Computed values

[PET-OMAD-S (machine-learned potential)] HfZrTiGeO8 in I-4, biaxially strained by +2% in the (001) plane: atomic volume = 11 Å³/atom
[LDA] Mo2P3F3 in Cmmm: N(E) within ~0.2 eV of EF = 0.388 states/eV per atom